First-principles data

- Sc8C5 in C2/m, no. 12, Sc-site Zr (site 2 of 3), 1 in 16: DFT-PBEsol substitution energy E_sub -0.27 eV
- BaZn3Al4 in P4/mmm, Sn substituting for Al, 1 in 16: DFT-PBEsol (remark: doubtful) substitution energy E_sub -0.14 eV
- V6RhSi in Pm-3, no. 200, Si-site As, 1 in 4: MS0 (remark: doubtful: it includes the strain energy of another functional's geometry) substitution energy E_sub -0.14 eV
- cubic perovskite BaNbO3 in Pm-3m, Na substituting for Nb, 1 in 8: DFT-PBEsol (remark: doubtful) substitution energy E_sub 1.06 eV
- HfTiNiSi2 in I-4m2, no. 119, Hf-site Zr, 1 in 5: PET-OMAD-S+D3(BJ) (machine-learned potential) substitution energy E_sub -0.34 eV
- Ti2GaC MAX phase in P63/mmc, Li substituting for Ga, 1 in 8: DFT-HSE06 substitution energy E_sub 2.13 eV
- MgYPt2P2 in P63/mmc, no. 194, Y-site Lu, 1 in 6: BEEF-vdW (remark: doubtful: it includes the strain energy of another functional's geometry) substitution energy E_sub 0.44 eV
- Pd7SnSb2 in Fmmm, Ge substituting for Sb, 1 in 6: PET-OMat-S (machine-learned potential) substitution energy E_sub -0.16 eV